rhombohedral ClO3F (R3m, #160) by r²SCAN+rVV10 -> heat of formation -0.19 eV/atom